DFT results

Calculations on LiMn$_{2}$AsO$_{6}$ [R3] with r2SCAN+U yield an energy relative to the most stable decomposition products of 19 meV per atom. With r2SCAN+rVV10, we obtain for FI3Th [C2/m] an energy relative to the most stable decomposition products of 14 meV per atom. Calculations on half-Heusler TiIrSn with GGA-PBE yield an energy relative to the most stable decomposition products of 11 meV per atom. With r2SCAN+U, we obtain for Cr2O3F [P1] an energy relative to the most stable decomposition products of 31 meV per atom. Calculations on Cs$_{4}$Cu$_{2}$Cd$_{5}$Se$_{8}$ [I222] with r2SCAN+rVV10 yield an energy relative to the most stable decomposition products of 30 meV per atom. Calculations on SrMnIrO$_{6}$ [P312] with r2SCAN+U yield an energy relative to the most stable decomposition products of -39 meV per atom. Calculations on IrTe$_{2}$I [Pca2$_{1}$] with r2SCAN+D4 yield an energy relative to the most stable decomposition products of -60 meV per atom. Calculations on CoFe$_{3}$O$_{6}$ [Cm] with r2SCAN+U yield an energy relative to the most stable decomposition products of 83 meV per atom. With r²SCAN, we obtain for MnFe$_{2}$SnS$_{6}$ [P$\bar{3}$m1] an energy relative to the most stable decomposition products of 15 meV per atom. Calculations on Ra$_{5}$O(O$_{2}$)F$_{6}$ [Cm] with r2SCAN+rVV10 yield an energy relative to the most stable decomposition products of 28 meV per atom. With r²SCAN, we obtain for Lu2HgF8 [C2/m] an energy relative to the most stable decomposition products of 52 meV per atom. Calculations on ZrNb2B6 [P6/mmm] with GGA-PBE yield an energy relative to the most stable decomposition products of 6 meV per atom, an E$_{coh}$ per atom of 7.23 eV/atom and a DOS at E$_{F}$ of 0.26 per eV per atom. With r2SCAN+U, we obtain for CuNiF6 [P21/c] an energy relative to the most stable decomposition products of 12 meV per atom. With r2SCAN+rVV10, we obtain for Cs2RbP7 [Cm] an energy relative to the most stable decomposition products of 50 meV per atom. With r²SCAN, we obtain for CaMoO7W [P1] an energy relative to the most stable decomposition products of 39 meV per atom and an E$_{coh}$ per atom of 6.10 eV/atom. With r²SCAN, we obtain for Re$_{3}$MnRu [C2/m] an energy relative to the most stable decomposition products of 60 meV per atom and a DOS at E$_{F}$ of 0.81 per eV per atom. With r²SCAN, we obtain for Ra3Ba2Zr3O11 [P4/mmm] an energy relative to the most stable decomposition products of 4 meV per atom. Calculations on RbAgCuF6 [C2/c] with r2SCAN+rVV10 yield an energy relative to the most stable decomposition products of 4 meV per atom. Calculations on RhVO$_{4}$ [Pnc2] with r²SCAN yield an energy relative to the most stable decomposition products of 7 meV per atom. Calculations on LiLaSbAs [P4/nmm] with GGA-PBE yield an energy relative to the most stable decomposition products of 1 meV per atom. With GGA-PBE, we obtain for Fe$_{6}$Si$_{2}$P [P$\bar{6}$2m] an energy relative to the most stable decomposition products of 26 meV per atom. With r2SCAN+D3, we obtain for β-SbO$_{2}$ [C2/c] an energy relative to the most stable decomposition products of -86 meV per atom. With GGA-PBE, we obtain for KMnCrF6 [F-43m] an energy relative to the most stable decomposition products of -10 meV per atom. With GGA-PBE, we obtain for Sc$_{2}$TiPdPt$_{4}$ [P4/mmm] an energy relative to the most stable decomposition products of 38 meV per atom.